Calculated properties

r²SCAN predicts that Y-doped wurtzite Ga$_{0.75}$Sc$_{0.25}$N with Y on 2.08% of cation sites (zero stress, one Ga$_{35}$Sc$_{12}$YN$_{48}$ special quasirandom structure (SQS), single-domain) (remark: not checked against measurements) has a piezoelectric stress constant e33 of 1.51 C/m2, a piezoelectric stress constant e31 of -0.50 C/m2, a piezoelectric stress constant e15 of -0.27 C/m2 and a clamped-film piezoelectric coefficient e$_{31}$,f of -1.18 C/m2.

r2SCAN on HSE06 geometries predicts that the nitrogen-hydrogen pair (N$_\text{C}$–H$_\text{i}$) in 4H-carborundum (space group P6$_{3}$mc) (4H polytype, charge +1, spin 1/2, on the quasi-cubic site of C, about Cs symmetry, nucleus: Si with 4 C at 1.87 to 1.89 Å, 2.46 Å from the atom with the most spin) (remark: this charge is never the stable one; the isotropic part lacks core polarization) has a ²⁹Si isotropic hf coupling (A$_{xx}$ + A$_{yy}$ + A$_{zz}$)/3 of -23.3 MHz and a ²⁹Si anisotropic HFCC A$_{aniso}$ (A∥ = A$_{iso}$ + 2A_aniso) of -1.92 MHz.

LAK on r2SCAN geometries gives a Ga atom (bonded to 4 O; 3.68 Å from the defect) at interstitial H (charge -1; as a hydroxyl; nearest metals Zn at 2.6 Å, Zn at 2.6 Å, Zn at 2.6 Å, Zn at 2.7 Å and Zn at 2.7 Å) in amorphous Ga-Zn-O with Ga:Zn = 2:1 (remark: such values missed their lab check; a learned potential made the glass; metals trap two of the electrons, and in HSE06 such forms are almost never as stable as charge +1; includes a lasting rearrangement of the glass) a ⁷¹Ga quadrupolar coupling constant C_Q of 12.3 MHz.

HSE06 on r2SCAN+rVV10 geometries predicts that aluminum-doped HfO$_{2}$ in the polar Pca2_1 phase, Al on 6.25% of cation sites with compensating V_O on 1.56% of O sites (uniform cation-plane-crossing switching path through Pbcm (oxygen crosses), (001) film, ε$_{biax}$ = -2%, one quasirandom Hf$_{30}$Al$_{2}$O$_{63}$ cell) has a computed E$_{g}$ (at the transition state) of 5.12 eV.

optB88-vdW//r2SCAN+rVV10 gives the reaction [C4H8S]H* + RuO4 → [C4H8S]ORuO2(OH)* at a full inhibitor layer of butanethiol (bound by BuSH → C4H9S* + ½ H2; 5.7 per nm²) on Ru(0001) (clean surface) (1.57 nm² surface unit cell) (remark: not checked against measurements) a transition-state energy relative to the separated reactants of 0.10 eV and an E(adsorbed products) − E(separated reactants) of -1.62 eV.

optB88-vdW//rev-vdW-DF2 gives the bond-breaking step that turns adsorbed AlHF into adsorbed AlF plus hydrogen adatom on Al/Ni-terminated NiAl(110) (remark: the same calculation in rev-vdW-DF2 missed its lab check) a reaction barrier measured from the adsorbed reactant of 0.07 eV.

HSE06 ΔSCF on r2SCAN+rVV10 geometries predicts that a surface Si atom (bonded to O and Si, and to 2 O of the adsorbate; 0.3 Å below the adsorbate-free surface's top heavy atom) beside reacted H2O2 (split into 2 × OH (on Si)) on OH/H-terminated Si(100)-(2×1) (one of each per dimer, all OH on the same side of the dimer row) (coverage 0.85 × 10¹⁴ cm⁻²) (remark: other products may be lower) has an E$_{B}$(Si 2p3/2) (adsorbate-free surface E$_{vac}$ = 0, calibrated to one experimental line) of 106.30 eV and a XPS chemical shift of Si 2p3/2 from the substrate component of 2.62 eV.

HSE predicts that magnesium replacing tin (Mg$_\text{Sn}$) in rutile tin(IV) oxide (space group P4$_{2}$/mnm) (charge +1, spin 3/2, about Cs symmetry, nucleus: Sn with 6 O at 2.06 to 2.10 Å, 4.26 Å from the atom with the most spin, mean of 2 alike) (remark: a lower, rearranged state exists; the ground state is unsure; the isotropic part lacks core polarization) has a tin-119 hyperfine tensor eigenvalue with the smallest absolute value of 6.12 MHz, a ¹¹⁹Sn HFC tensor principal value (second largest in magnitude) of 7.18 MHz and a principal ¹¹⁹Sn hyperfine coupling constant of largest magnitude of 7.27 MHz.